Computed values

As measured, ZnS (F-43m) has an electronic permittivity of 5.07 (zincblende).
Task: estimate the DFT (r2SCAN) result for zinc-blende ZnS (F-43m, cubic).
Answer: high-frequency dielectric constant ε∞ 5.33

Task: estimate the DFT (r2SCAN) result for chernovite (YAsO4).
Answer: formation energy from the elements -2.62 eV/atom